Simulation summary

Formula  Space group  System  Theory  Remark  Result
Si  Fd-3m  C on Si's site at the 90° Shockley partial, Burgers vector 1/6⟨112⟩, line along ⟨110⟩, glide plane (111), core structure: glide set, with the single-period reconstruction, one defect per 15.4 Å of line  dielectric-dependent r²SCAN hybrid on r²SCAN geometries  the same calculation in r2SCAN missed its lab check  dislocation binding energy of the defect with charge 0, positive if attractive 0.97 eV
silicon carbide  P6_3mc  Si vacancy at the C core of the Frank partial of vacancy type, 4H polytype, b = 1/4[0001], ξ along ⟨11-20⟩, faulted (0001) plane, lowest-energy core among those searched, 12.3 Å line length per defect  dielectric-dependent r²SCAN hybrid on r²SCAN geometries  the same calculation in r2SCAN missed its lab check in Si; a neighbour fills the vacancy at the core or in the bulk  defect–dislocation interaction energy at E_F = E_g/2 above the VBM, attraction counted as positive, charge 0 at the core and +1 in bulk 3.72 eV